Calculated properties

With r²SCAN+rVV10, we obtain for YCCl (C2/m) (anion: C) a ΔE_rxn for hydrolytic decomposition yielding CH₄ of -3.94 eV per H₂O.